DFT results

With DFT (r2SCAN), we obtain for the Mössbauer signal from 99Ru nuclei in NaLi2Ru6O12 [P-6] a ⟨δ⟩ relative to Ru metal of -0.43 mm/s.

With DFT (r2SCAN), we obtain for the Mössbauer signal from 99Ru nuclei in MnFeRuGa [Cm] a ⟨δ⟩ relative to Ru metal of -0.27 mm/s.

Calculations on the Mössbauer signal from 99Ru nuclei in Er2Ru3Ge5 [Ibam] with DFT (r2SCAN) yield a ⟨δ⟩ relative to Ru metal of -0.44 mm/s.

Calculations on the Mössbauer signal from 99Ru nuclei in Zr5Ru4Pt [P4/mmm] with DFT (r2SCAN) yield a ⟨δ⟩ relative to Ru metal of -0.04 mm/s.

With DFT (r2SCAN), we obtain for the Mössbauer signal from 99Ru nuclei in Ru5Si3 [P63/mcm] a ⟨δ⟩ relative to Ru metal of -0.50 mm/s.

Calculations on the Mössbauer signal from 99Ru nuclei in ScHf4Ru5 [P4/mmm] with DFT (r2SCAN) yield a ⟨δ⟩ relative to Ru metal of -0.10 mm/s.

With DFT (r2SCAN), we obtain for the Mössbauer signal from 99Ru nuclei in Ru5AuGa6 [Immm] a ⟨δ⟩ relative to Ru metal of -0.66 mm/s.

With DFT (r2SCAN), we obtain for the Mössbauer signal from 99Ru nuclei in ZrTi2Ru3 [P4/mmm] a ⟨δ⟩ relative to Ru metal of 0.00 mm/s.

Calculations on the Mössbauer signal from 99Ru nuclei in Nb4CrRu3 [P4/mmm] with DFT (r2SCAN) yield a ⟨δ⟩ relative to Ru metal of 0.03 mm/s.

With DFT (r2SCAN), we obtain for the Mössbauer signal from 99Ru nuclei in La2ZnRuO6 [P21/m] a ⟨δ⟩ relative to Ru metal of -0.33 mm/s.

Calculations on the Mössbauer signal from 99Ru nuclei in Ru4AgGa5 [P4/mmm] with DFT (r2SCAN) yield a ⟨δ⟩ relative to Ru metal of -0.62 mm/s.

With DFT (r2SCAN), we obtain for the Mössbauer signal from 99Ru nuclei in CrRu3Ir12 [P4/mmm] a ⟨δ⟩ relative to Ru metal of -0.20 mm/s.

Calculations on the 99Ru Mössbauer spectrum of V6WRu5 [Cmmm] with DFT (r2SCAN) yield a ⟨δ⟩ relative to Ru metal of 0.08 mm/s.

Calculations on the 99Ru Mössbauer spectrum of NbRuSn [P-62m] with DFT (r2SCAN) yield a ⟨δ⟩ relative to Ru metal of -0.34 mm/s.

With DFT (r2SCAN), we obtain for the Mössbauer signal from 99Ru nuclei in Ru6Al5Si [Cmmm] a ⟨δ⟩ relative to Ru metal of -0.39 mm/s.

With DFT (r2SCAN), we obtain for the Mössbauer signal from 99Ru nuclei in Ru3Ir [Pmm2] a ⟨δ⟩ relative to Ru metal of -0.04 mm/s.